DFT results

At the r²SCAN ΔSCF on r²SCAN+rVV10 geometries level, a surface As atom (bonded to 3 Ga, and to Ta of the adsorbate; 0.2 Å below the adsorbate-free surface's top heavy atom) beside intact adsorbed TaCl5 on pristine GaAs (110) facet (adsorbed at a surface density of 0.74 × 10¹⁴ per cm²) (remark: its lab check passed, but had no case like this) shows a core-level As 3d5/2 binding-energy shift (relative to the substrate's own line) of 0.17 eV, an initial-state part of the As 3d5/2 shift (relative to the substrate's own line) of 0.08 eV and a final-state (screening) part of the As 3d5/2 shift (relative to the substrate's own line) of 0.09 eV.